perovskite LaO3Y, optimized starting from the Pna2_1 phase; HSE06@PBE; computed energy gap 7.11 eV
O4TiV in I-4m2, tetragonal, +2% (110) biaxial strain; PBEsol; computed energy gap 0.00 eV
N3VZn3 in P63/mmc, hexagonal; PBEsol; computed energy gap 0.46 eV
Al2InN4Sc in P3m1, trigonal; GW (G₀W₀@PBE); computed energy gap 2.62 eV
Na2S in P63/mmc, hexagonal, under 2 GPa; GW (G₀W₀@PBE); computed energy gap 3.39 eV
AlPO4 in I-4; PBEsol; computed energy gap 5.84 eV [experiment: AlPO4 (phase not stated): optical gap 8.1 eV]
diamond (C); SCAN; computed energy gap 4.56 eV [experiment: band gap 5.47 eV (diamond II)]
half-Heusler LuNiSb in F-43m, +3.6% biaxial strain in the (111) plane, other dimensions held; PBE0; computed energy gap 0.88 eV
AsGa2In2P3 in R3m, rhombohedral, -1.5% (0001) biaxial strain; PBEsol (remark: doubtful: the gap is so narrow that the bands may be crossed or inverted); computed energy gap 0.12 eV
O8Si3Ti in C2/m, monoclinic; HSE06; computed energy gap 3.49 eV
Ge3N4 in P31c, +1% uniaxial strain along [0001]; HSE06@PBE; computed energy gap 3.38 eV
LiO6Si2Y in P4/mmm, tetragonal, under 4 GPa; GLLB-SC; computed energy gap 7.98 eV
CO4Si in P2, monoclinic; PBE; computed energy gap 6.54 eV
layered hexagonal AlN in P63/mmc; GW (G₀W₀@LDA); computed energy gap 4.98 eV [experiment: AlN (phase not stated): band gap 6.2 eV (extrapolated to 0 K, Varshni fit)]
HfPbCSn in P3m1; r2SCAN; computed energy gap 0.00 eV
cubic BaO3Zr in Pm-3m, cubic, under uniaxial strain of +1% in the [111] direction; r2SCAN; computed energy gap 3.66 eV [experiment: unstrained BaO3Zr (cubic perovskite, Pm-3m): band gap 5.3 eV]
B3Ga2N6Sc in R3, rhombohedral, under 3 GPa; mBJ; computed energy gap 2.53 eV
Ge6TiVW in P2, monoclinic, under uniaxial strain of +1.2% in the [010] direction; PBE; computed energy gap 0.00 eV
MoN2Ti3 in Imm2, orthorhombic, -3% (100) biaxial strain; r2SCAN; computed energy gap 0.00 eV
GaInSSe, 2D slab; HSEsol; computed energy gap 2.27 eV
BiLi2NbO6 in Amm2, orthorhombic, under uniaxial strain of -3% in the [010] direction; PBE; computed energy gap 0.27 eV
FeGaMo in I4mm, tetragonal; RPBE (remark: doubtful); computed energy gap 0.00 eV
HfO6Sr2Zr in I4/m, tetragonal, (001) in-plane biaxial strain of -1.5%, no out-of-plane cell relaxation; HSE06@PBE; computed energy gap 5.77 eV
Al3InO6 in Cm, monoclinic, (010) in-plane biaxial strain of +2.4%, no out-of-plane cell relaxation; r2SCAN; computed energy gap 3.65 eV